{"compound": "appearance of H⁺ from gaseous AsHI under electron impact (co-products: AsI + 2 e⁻)", "method": "ωB97M-V//ωB97X-D3(BJ)", "remark": "not checked against measurements", "thermochemical threshold energy at 0 K [eV]": 16.21}
{"compound": "the gas-phase dissociative ionization e⁻ + AlCl2(OEt) → AlCl2 + OEt⁺ (rearranged) + 2 e⁻", "method": "ωB97M-V//ωB97X-D3(BJ)", "remark": "not checked against measurements", "thermochemical threshold energy at 0 K [eV]": 11.11}
{"compound": "the gas-phase dissociative ionization e⁻ + BMe3(OH2) → BMe2(OH2) + CH3⁺ + 2 e⁻", "method": "CCSD(T)//ωB97X-D3(BJ)", "remark": "not checked against measurements", "thermochemical threshold energy at 0 K [eV]": 14.08}
{"compound": "the gas-phase ion-pair formation e⁻ + TiF2 → TiF⁺ + F⁻ + e⁻", "method": "CCSD(T)//ωB97X-D3(BJ)", "remark": "not checked against measurements", "thermochemical threshold energy at 0 K [eV]": 10.16}
{"compound": "gas-phase electron-impact dissociative ionization e + SiH₂(OH₂) → SiH(OH₂)⁺ + H + 2e", "method": "CCSD(T)//ωB97X-D3(BJ)", "remark": "not checked against measurements", "thermochemical threshold energy at 0 K [eV]": 9.65}
{"compound": "e + Al(O₂CH) → Al+ + O₂CH- + e (ion-pair production, gas phase)", "method": "ωB97M-V//ωB97X-D3(BJ)", "remark": "not checked against measurements", "thermochemical threshold energy at 0 K [eV]": 7.68}
{"compound": "gas-phase ion-pair formation e⁻ + α-terpinene → C10H15⁺ (SMILES C[C](C)C1=CC=C(C)CC1) + H⁻ + e⁻", "system": "parent molecule: 1-isopropyl-4-methyl-1,3-cyclohexadiene", "method": "PBE0-D3(BJ)//ωB97X-D3(BJ)", "remark": "not checked against measurements", "thermochemical threshold energy at 0 K [eV]": 8.55}
{"compound": "gas-phase EI fragmentation pathway MoCl₂(OH) + e⁻ → [MoCl₂]⁺ + OH + 2e⁻", "method": "CCSD(T)//ωB97X-D3(BJ)", "remark": "not checked against measurements", "thermochemical threshold energy at 0 K [eV]": 12.92}